Computed values

compound	symmetry	system	theory	average volume per atom [Å^3/atom]
monoclinic Si2SeO3	C2, No. 5	-	TM	16.9
monoclinic Na2Ga2OSe3	C2, No. 5	-	GGA-PBEsol	22.1
monoclinic WAs2	C2/m, No. 12	biaxial ε_∥ = -1.2%, (010) plane	HSE	16.4
tetragonal Si4C3Ge	I-42m, No. 121	pressurized to 7.5 GPa	r²SCAN	12.0